First-principles data

Formula  Symmetry  Method  Average electron effective mass [mₑ]
LuAgOS  Cmme  WC  0.86
Sn5C4Ge  I-4  DFT (PBEsol)  0.03